Calculated properties

In<sub>2</sub>BiPO<sub>8</sub> [Immm] / r2SCAN meta-GGA (remark: doubtful: the cell and its end members may not have kept one structure) / energy of mixing from InBiO4 and InPO4 in the Cmmm structure: 37.83 meV/atom